Simulation summary

HSE06 predicts that a substitutional Cr impurity in silicon-I (charge 0, spin 1, about Td symmetry, nucleus: Si with 4 Si at 2.35 to 2.36 Å, 5.95 Å from the atom with the most spin, mean of 12 alike) (remark: may be spin-contaminated; the isotropic part lacks core polarization) has an eigenvalue of A(²⁹Si) closest to zero of 3.81 MHz, a ²⁹Si A-tensor principal component of second-largest magnitude of 3.94 MHz and a silicon-29 hyperfine interaction along the principal axis of strongest coupling of 7.20 MHz.
HSE06 predicts that a P atom occupying a Si lattice site in alpha-quartz silica (charge 0, spin 1/2, about C2 symmetry, nucleus: Si with 4 O at 1.60 to 1.62 Å, 4.5 Å from the atom with the most spin, mean of 2 alike) (remark: this charge is never the stable one; the isotropic part lacks core polarization) has an eigenvalue of A(²⁹Si) closest to zero of 0.28 MHz, a ²⁹Si A-tensor principal component of second-largest magnitude of 0.81 MHz and a silicon-29 hyperfine interaction along the principal axis of strongest coupling of 0.85 MHz.
HSE06 gives an O vacancy in Si2N2O (disilicon dinitride oxide) (space group Cmc21, no. 36) (charge -1, spin 1/2, about C1 symmetry, nucleus: Si with 1 O at 1.63 Å and 3 N at 1.72 to 1.74 Å, 4.85 Å from the atom with the most spin) (remark: the isotropic part lacks core polarization) an eigenvalue of A(²⁹Si) closest to zero of -47.6 MHz, a ²⁹Si A-tensor principal component of second-largest magnitude of -47.7 MHz and a silicon-29 hyperfine interaction along the principal axis of strongest coupling of -53.4 MHz.
HSE06 gives a carbon divacancy in 3C-silicon carbide (space group F-43m, no. 216) (3C polytype, charge +1, spin 1/2, about Cs symmetry, nucleus: Si with 4 C at 1.88 to 1.92 Å, 3.1 Å from the atom with the most spin, mean of 2 alike) (remark: the isotropic part lacks core polarization) an eigenvalue of A(²⁹Si) closest to zero of -7.48 MHz, a ²⁹Si A-tensor principal component of second-largest magnitude of -7.57 MHz and a silicon-29 hyperfine interaction along the principal axis of strongest coupling of -10.2 MHz.
HSE06 gives an Y atom occupying a Si lattice site in beta-silicon nitride (space group P63/m, no. 176) (charge +1, spin 1, about Cs symmetry, nucleus: Si with 4 N at 1.69 to 1.78 Å, 1.78 Å from the atom with the most spin) (remark: the isotropic part lacks core polarization) an eigenvalue of A(²⁹Si) closest to zero of 15.5 MHz, a ²⁹Si A-tensor principal component of second-largest magnitude of 18.6 MHz and a silicon-29 hyperfine interaction along the principal axis of strongest coupling of 18.9 MHz.